Q: What does CCSD(T)//ωB97X-D3(BJ) give for the gas-phase dissociative ionization e⁻ + GeCl(OH)2 → Ge(OH)2⁺ + Cl + 2 e⁻ (remark: not checked against measurements)?
A: The thermochemical reaction threshold ΔE(0 K) is 11.56 eV.

Q: What does r2SCAN-D4//ωB97X-D3(BJ) give for the gas-phase dissociative ionization e⁻ + Y(EtCp)3 → Y(EtCp)2⁺ (rearranged) + EtCp + 2 e⁻ (remark: not checked against measurements)?
A: The thermochemical reaction threshold ΔE(0 K) is 8.09 eV.

Q: What does r2SCAN-D4//ωB97X-D3(BJ) give for the gas-phase dissociative electron attachment e⁻ + AlMePh → AlPh⁻ + CH3 (remark: not checked against measurements)?
A: The thermochemical reaction threshold ΔE(0 K) is 1.46 eV.

Task: estimate the ωB97M-V//ωB97X-D3(BJ) result for the gas-phase DEA reaction SiI3 + e⁻ → SiI2 + I⁻ (remark: not checked against measurements).
Answer: thermochemical reaction threshold ΔE(0 K) -1.54 eV